| compound | symmetry | system | functional | remark | result |
|---|---|---|---|---|---|
| (100) face of bare copper | - | ordered monolayer of the thiol C11H24S (R-SH → RS* + ½ H2, R = undecyl) | r2SCAN+rVV10 on rev-vdW-DF2 geometries | this kind of calculation missed its lab check; without the metal adatoms that real thiolates bind | surface density that minimises the energy per adsorbed molecule (3.94, 4.51 and 5.26 compared) 3.94 molecules/nm² |
| zinc replacing one host atom in the outermost plane of the rhodium (111) surface | - | - | rev-vdW-DF2 | this method missed its lab check on pure metals | ΔE$_{sub}$ (Zn from Zn(s), Rh to Rh(s)) -1.01 eV; segregation energy E$_{seg}$ with respect to the same type of site at a depth of 4.3 Å (negative if this site is favoured) -0.77 eV |
| a-InGaZnO$_{4}$ model prepared by cooling at 270 K/ps | - | O atom (bonded to 3 In and 1 Ga; 3.11 Å from the defect) at interstitial H (charge -1; as a hydroxyl; nearest metals Ga at 2.4 Å, In at 2.5 Å, Zn at 2.5 Å, In at 2.8 Å and In at 2.8 Å) | r2SCAN | such values missed their lab check; a learned potential made the glass; metals trap two of the electrons, and in HSE06 such forms are almost never as stable as charge +1; includes a lasting rearrangement of the glass | oxygen-17 quadrupolar coupling C_Q -2.39 MHz; electric field gradient asymmetry parameter 0.54 |
| transition state of the gas-phase ligand exchange Pt(CH3)3Cp + AlH3 → PtH(CH3)2Cp + AlH2(CH3) | - | reaction step 2 of 2 on the singlet potential energy surface | ωB97X-D3(BJ) | - | r(Al–C) for the bond made in the reaction 2.00 Å; Mayer bond order (MBO) of the Al–C bond created during the reaction 0.92 |
| CH$_{3}$C(CH$_{3}$)N* + O* → CH$_{3}$C(CH$_{2}$)N* + OH* step on the (110) surface of W | - | - | rev-vdW-DF2 | this method missed its lab check | activation energy E$_{a}$ (reference: reactants adsorbed separately) 1.31 eV |
| superlattice built from repeated rutile TiO$_{2}$/SnO$_{2}$ (101) bilayers | - | alternating blocks of 2 and 1 cation layers, unstressed cell, P21/c, crystallographic axes of ideal rutile | PBEsol | the same calculation in PBEsol on the r2SCAN+rVV10 structure missed its lab check; the rutile cell can't hold a distortion that may lower it | ion-clamped dielectric constant in the a direction 5.60; ε^∞_bb 5.71; c-axis electronic dielectric constant 6.68 |
| reaction 6 Al(N(CH3)2)3(g) + TiCpCl3(g) → Al3Ti(s) + 3 AlCl(g) + 18 CH3NCH2(g) + 5/2 C2H2(g) + 9 H2(g) | - | - | rev-vdW-DF2 | this method missed its lab check, putting depositions too far uphill | reaction energy without zero-point or thermal corrections 35.76 eV; Gibbs reaction energy at 200 °C, all gases at 1 bar each 13.64 eV; Gibbs reaction energy at 300 °C, all gases at 1 bar each 9.78 eV; Gibbs reaction energy at 400 °C, all gases at 1 bar each 5.89 eV |
| Ti_Mo-V_Se defect pair in a free-standing 2H-MoSe$_{2}$ monolayer | - | - | r2SCAN+rVV10 | a lower bound, as the guest's own compounds aren't counted; not checked against measurements | neutral defect formation energy under Mo-rich conditions, with μ_Ti referenced to hcp Ti 1.07 eV; neutral defect formation energy under Se-rich conditions, with μ_Ti referenced to hcp Ti 0.05 eV |
| In$_{2}$O$_{3}$ in the amorphous phase | - | In atom (neighbours O at 2.07, 2.11, 2.12 and 2.27 Å; nearest metal In at 3.04 Å; 2.11 Å from the defect) at an O vacancy (charge +1; the missing O was bonded to 3 In; nearest metals In at 2.0 Å, In at 2.1 Å, In at 2.5 Å, In at 3.4 Å and In at 3.7 Å) | LAK on r2SCAN geometries | a learned potential made the glass; this form is never the stable one in HSE06 | s-channel spin population in the atom's projector augmented-wave sphere 0.037 electrons; p-orbital spin population in the atom's PAW sphere 0.057 electrons; on-site d spin population (PAW sphere) 0.010 electrons |
| the reaction Mo(OH)Cl4* → MoOCl4* + H* on Si-terminated hexagonal MoSi2(10-11) | - | - | harmonic transition-state theory on RPBE//rev-vdW-DF2 | the surface itself rearranges | log10(k$_{1}$/s⁻¹), forward step, T = 200 °C 5.5; log10(k$_{1}$/s⁻¹), forward step, T = 300 °C 6.8; log10(k$_{1}$/s⁻¹), forward step, T = 400 °C 7.8; log10(k$_{rev}$/s⁻¹) at 300 °C, per site at unit coverages 2.0 |
| Si(100)-(2×1), with one H on each dimer atom | - | etch step (*Si)2(*SiH)SiH + HCl(g) → (*Si)2SiHCl + *SiH2 (HCl breaking the Si-Si dimer bond; biaxially strained by -2%), 1.14 nm² cell | r2SCAN+rVV10 | - | interatomic distance between the newly bonded Si and Cl atoms in the product 2.07 Å; interatomic distance between the newly bonded Si and H atoms in the product 1.48 Å |
| rutile SnO2 | P42/mnm | interstitial Au | r2SCAN with HSE06 band edges | a lower state may be missing; spin-orbit coupling matters here, and is left out; less sure for a partly filled d or f shell; the host's gap may be too narrow | (+/2+) CTL above the VBM 1.61 eV; (+/2+) CTL below the CBM 1.24 eV |
| hydroxylated α-Al2O3(0001), with 15.3 bridging OH per nm² | - | reaction O-H* + O-Mg(C5H5)* → (O)2Mg* + CpH (later ligand exchange; following O-H* + MgCp2 → O-Mg(C5H5)* + CpH; the grafted Mg is bonded to one O and two OH of the surface), 1.37 nm² cell | rev-vdW-DF2//r2SCAN+rVV10 | r2SCAN+rVV10 missed its lab check on barriers | activation energy barrier (E$_{a}$) 0.74 eV; ΔE‡_rev (adsorbed products) 0.08 eV; ΔE‡_overall, largest rise from any state to a subsequent one, desorption step included 1.45 eV |
| CoCl$_{2}$(10$\bar{1}$4) slab | - | reaction Co(HCOO)* + Cl* → Co vacancy + CoCl(HCOO)(g) at a top Co atom (originally bonded to 5 Cl), periodic surface cell, 1.49 nm² in area | rev-vdW-DF2//r2SCAN+rVV10 | not checked against measurements | desorption energy (E$_{des}$) of the etch product 2.23 eV |
| an O vacancy near the interface of amorphous HfO2 on amorphous InGaZn4O7 | - | 6.7 Å into the amorphous InGaZn4O7 from interface 1, at a site bonded to 2 Ga + 1 Zn | HSE06 | one site in one model | M$_{tot}$ (spin) for charge state +1 1 Bohr magnetons; minimum gallium–gallium separation across the vacancy in the +1 charge state 2.81 Å; largest Hirshfeld-projected spin on any one atom, an Ga atom, charge state +1 0.28 Bohr magnetons |
| amorphous InGaZnO_x (In/Ga/Zn molar ratio 2/1/2) | - | Ga atom (neighbours O at 1.80, 1.81, 1.86 and 1.86 Å; nearest metal Ga at 3.12 Å), no defects, quench #1 | HSE06 ΔSCF on r2SCAN geometries | not checked against measurements; a learned potential made the glass | Ga 2p core-level binding energy shift relative to the Ga average in the defect-free film -0.30 eV |